## orthorhombic Cu2GeTe3(010) grown on tetragonal Pb2ZrTiO6(100) [perovskite (110)]
r2SCAN+rVV10 results
remark: this method failed a lab check: work of separation
work per unit area to separate the interface into two free surfaces: 0.36 J m⁻²

## F-43m InAs(100) on I-42d MgGeAs2(001)
r2SCAN+rVV10 results
reversible work per unit area to separate the interface into two free surfaces: 1.76 J m⁻²
interface dipole potential step: 0.04 eV

## I41md NbAs(001) on Fm-3m PbTe(100)
r2SCAN+rVV10 results
remark: this method failed a lab check: work of separation
work per unit area to separate the interface into two free surfaces: 0.46 J m⁻²

## cubic CdSe(111)A grown on rhombohedral Al4C3(0001)
r2SCAN+rVV10 results
work per unit area to separate the interface into two free surfaces: 0.53 J m⁻²
shortest nearest-neighbour distance across the interface: 2.71 angstrom
interface dipole barrier: 0.71 eV

## Ti(0001) coating on LiTaO3(11−20) (lithium niobate structure)
r2SCAN+rVV10 results
remark: this method failed its lab check
reversible work per unit area to separate the interface into two free surfaces: 2.89 J m⁻²
adhesion work (no more than twice the surface energy of the metal): 2.89 J m⁻²
Young's contact angle: 78 deg

## spinel MgSc2S4(110) grown on cubic C(110)
r2SCAN+rVV10 results
work per unit area to separate the interface into two free surfaces: 0.75 J m⁻²
interface dipole barrier: -0.34 eV

## C49 ZrSi2(010) grown on rhombohedral NaNO3(10-14)
r2SCAN+rVV10 results
remark: this method failed a lab check: work of separation
work per unit area to separate the interface into two free surfaces: 2.41 J m⁻²

## rock-salt PaN(111) grown on 4H SiC(0001)A
r2SCAN+rVV10 results
remark: this method failed a lab check: work of separation
work per unit area to separate the interface into two free surfaces: 4.30 J m⁻²

## tetragonal ZrO2(001) grown on cubic Cu3TaS4(100)
r2SCAN+rVV10 results
work per unit area to separate the interface into two free surfaces: 0.29 J m⁻²
interface dipole barrier: -1.42 eV

## Cmcm YBO3(100) on Cmcm BaPdS2(110)
r2SCAN+rVV10 results
work per unit area to separate the interface into two free surfaces: 1.21 J m⁻²
interface dipole barrier: 0.93 eV

## rhombohedral Pd20Te7(11-20) grown on β-Lu2Si2O7(110)
r2SCAN+rVV10 results
remark: this method failed a lab check: work of separation
work per unit area to separate the interface into two free surfaces: 0.59 J m⁻²

## tetragonal MnIr(110) grown on tetragonal TaP(001)
r2SCAN+rVV10 results
remark: the work of separation and contact potential missed their lab checks
work per unit area to separate the interface into two free surfaces: 3.62 J m⁻²
contact potential V_c: 0.42 eV

## SiO2(110) [I-42d] grown on tetragonal Sr2ZnN2(110)
r2SCAN+rVV10 results
work per unit area to separate the interface into two free surfaces: 1.16 J m⁻²
interface dipole barrier: 2.10 eV

## tetragonal TeO2(101) grown on SiO2(101) [I-42d]
r2SCAN+rVV10 results
work per unit area to separate the interface into two free surfaces: 0.98 J m⁻²
interface dipole barrier: -0.61 eV

## Ir(001) coating on SiO2(111) (α-cristobalite structure)
r2SCAN+rVV10 results
remark: this method failed a lab check: a work of adhesion's change between two substrates
reversible work per unit area to separate the interface into two free surfaces: 0.31 J m⁻²
adhesion work (no more than twice the surface energy of the metal): 0.31 J m⁻²
Young's contact angle: 156 deg

## P63/mmc MoS2(0001) on P-62m CaAgAs(10-10)
r2SCAN+rVV10 results
work per unit area to separate the interface into two free surfaces: 0.65 J m⁻²
shortest nearest-neighbour distance across the interface: 2.92 angstrom

## Rh(111) on TiO2(110) (rutile structure)
r2SCAN+rVV10 results
remark: this method failed a lab check: a work of adhesion's change between two substrates
reversible work per unit area to separate the interface into two free surfaces: 1.02 J m⁻²
adhesion work (no more than twice the surface energy of the metal): 1.02 J m⁻²
Young's contact angle: 128 deg

## SiO2(001) [P4_32_12] grown on orthorhombic AlGaN2(100) [wurtzite (11-20)]
r2SCAN+rVV10 results
work per unit area to separate the interface into two free surfaces: 2.58 J m⁻²
interface dipole barrier: 2.42 eV

## cubic LaSn3(100) grown on cubic Cu3NbS4(100)
r2SCAN+rVV10 results
remark: this method failed a lab check: work of separation
work per unit area to separate the interface into two free surfaces: 0.79 J m⁻²

## cubic RbI(110) grown on cubic SiC2N4(110)
r2SCAN+rVV10 results
work per unit area to separate the interface into two free surfaces: 0.13 J m⁻²
shortest nearest-neighbour distance across the interface: 3.12 angstrom
interface dipole barrier: 0.08 eV

## sulvanite-type Cu3TaTe4(100) grown on emplectite BiCuS2(001)
r2SCAN+rVV10 results
work per unit area to separate the interface into two free surfaces: 0.35 J m⁻²

## I-42d MgSiAs2(001) on P-4m2 InGaP2(001) [zincblende (100)], fit 3
r2SCAN+rVV10 results
reversible work per unit area to separate the interface into two free surfaces: 2.31 J m⁻²

## monoclinic CuAl(11-2) grown on hexagonal Ti3Se4(10-10)
r2SCAN+rVV10 results
work per unit area to separate the interface into two free surfaces: 1.25 J m⁻²
contact potential V_c: -0.44 eV

## tetragonal NbP(001) grown on cubic Cs2PbCl6(100)
r2SCAN+rVV10 results
remark: this method failed a lab check: work of separation
work per unit area to separate the interface into two free surfaces: 1.02 J m⁻²